- tetragonal YMn₂Si₂ [I4/mmm], Ga-for-Si substitution, with 25% gallium: PBEsol density of states N(E) averaged over approximately EF ± 0.4 eV 0.676 states/eV per atom, DOS spin polarization near EF -13.57 %, total spin magnetic moment of the cell 7.496 Bohr magnetons, largest single-site spin moment (m_max) 1.957 Bohr magnetons
- Bi5S8 [F-43m], neutral Bi interstitial, 26-atom cell: r2SCAN+SOC density of states N(E) averaged over approximately EF ± 0.4 eV 0.119 states/eV per atom
- orthorhombic Zr₆C₂O [Pnnm]: PBEsol density of states N(E) averaged over approximately EF ± 0.4 eV 0.770 states/eV per atom, Voigt–Reuss–Hill shear modulus 67.20 GPa, Young's modulus (Voigt–Reuss–Hill average) 176.1 GPa, Poisson's ratio (Hill) 0.310, speed of sound (longitudinal, polycrystalline) 6.043 km s⁻¹, transverse sound velocity vt of the polycrystalline aggregate 3.171 km s⁻¹
- orthorhombic Ca₂TiNi₃As₄ [C222]: HSEsol (remark: doubtful: the average over energy may be far from the value at the Fermi level itself, and can even change the other way) density of states N(E) averaged over approximately EF ± 0.4 eV 0.331 states/eV per atom
- tetragonal TiV₂₇Co₄ [I4/mmm]: LDA density of states N(E) averaged over approximately EF ± 0.4 eV 1.387 states/eV per atom
- Y2PtAg [P4/mmm]: SG4 density of states N(E) averaged over approximately EF ± 0.4 eV 0.693 states/eV per atom
- CaCu5-type YFe₅, La-for-Y substitution, 1 out of 6: PBEsol density of states N(E) averaged over approximately EF ± 0.4 eV 1.023 states/eV per atom, DOS spin polarization near EF -2.66 %, total spin magnetic moment of the cell 53.99 Bohr magnetons, largest single-site spin moment (m_max) 2.054 Bohr magnetons
- Ti8CN4 [P-4m2], Nb substituting for Ti (site 4 of 4), 1 in 16: HISS density of states N(E) averaged over approximately EF ± 0.4 eV 0.341 states/eV per atom
- rhombohedral BaCu₂Si [R3̄m], neutral antisite Si on the Cu sublattice, 32-atom host supercell: r2SCAN+SOC density of states N(E) averaged over approximately EF ± 0.4 eV 0.380 states/eV per atom
- monoclinic ordered Ta₀.₃₇₅Nb₀.₆₂₅Co [Cm]: PBEsol density of states N(E) averaged over approximately EF ± 0.4 eV 0.762 states/eV per atom, ΔH_mix relative to TaCo (Cmcm) and NbCo (Cmcm) 0.339 meV atom⁻¹
- tetragonal ZrPd₅Ga [P4/mmm]: optPBE-vdW density of states N(E) averaged over approximately EF ± 0.4 eV 0.204 states/eV per atom
- monoclinic RuCo₂NiAl₄ [C2], Mn-for-Ru substitution, 1 out of 4: HSE06 density of states N(E) averaged over approximately EF ± 0.4 eV 0.251 states/eV per atom, DOS spin polarization near EF 0.40 %, total spin magnetic moment of the cell 11.5 Bohr magnetons, largest single-site spin moment (m_max) 3.724 Bohr magnetons
- tetragonal Sr₂Pd₄ZnSi₃ [P4̄m2], Bi-for-Si substitution (4-fold site), 1 out of 12: HISS density of states N(E) averaged over approximately EF ± 0.4 eV 0.351 states/eV per atom
- monoclinic Ba₃Ga₂Si₂ [C2/m], Al-for-Si substitution, 1 out of 10: HSE06 density of states N(E) averaged over approximately EF ± 0.4 eV 0.336 states/eV per atom
- rhombohedral Ta₂CrMn₃ [R3̄m], W-for-Ta substitution, 1 out of 8: PBEsol density of states N(E) averaged over approximately EF ± 0.4 eV 1.288 states/eV per atom, DOS spin polarization near EF 5.71 %, total spin magnetic moment of the cell 9.293 Bohr magnetons, largest single-site spin moment (m_max) 0.791 Bohr magnetons
- TiPdIn [P-62m]: LDA density of states N(E) averaged over approximately EF ± 0.4 eV 0.734 states/eV per atom
- cubic Co₁₁PbSi₄ [Pm3̄m]: r2SCAN density of states N(E) averaged over approximately EF ± 0.4 eV 0.525 states/eV per atom, DOS spin polarization near EF -40.37 %, largest single-site spin moment (m_max) 1.933 Bohr magnetons
- tetragonal YRu₂GeP [I4mm], neutral missing Ge atom, 25-atom host supercell: PBEsol density of states N(E) averaged over approximately EF ± 0.4 eV 0.596 states/eV per atom
- MgScCo4B4 [P4/mmm], Zn substituting for Mg, 1 in 4: r2SCAN density of states N(E) averaged over approximately EF ± 0.4 eV 0.371 states/eV per atom
- trigonal TiMoCN [P3], neutral missing C atom, 36-atom host supercell: HSE03 density of states N(E) averaged over approximately EF ± 0.4 eV 0.310 states/eV per atom
- tetragonal Zr₂Nb₂CN [P4mm]: HSE06 density of states N(E) averaged over approximately EF ± 0.4 eV 0.465 states/eV per atom
- cubic PtGaGe [F4̄3m], neutral antisite Ge on the Ga sublattice, 24-atom host supercell: HSE06 density of states N(E) averaged over approximately EF ± 0.4 eV 0.249 states/eV per atom
- TaIrAl [P-62m], Pt substituting for Ir (next to 6 Al, 2 Ir and 3 Ta), 1 in 9: HSE06 density of states N(E) averaged over approximately EF ± 0.4 eV 0.303 states/eV per atom
- monoclinic Zr₂VSe₆ [C2/m]: rVV10 density of states N(E) averaged over approximately EF ± 0.4 eV 0.489 states/eV per atom, DOS spin polarization near EF 66.22 %, highest zone-center phonon frequency of the computed cell 240.6 cm⁻¹, largest single-site spin moment (m_max) 1.230 Bohr magnetons